DFT results

We ran PET-MAD-S 1.6 (machine-learned potential) on rhombohedral CNNbZr (space group R3m) and found that its volume is 11.8 Å³/atom.
We ran PBEsol on Hg3Sb2 (space group Pn-3m) and found that its volume is 30.8 Å³/atom.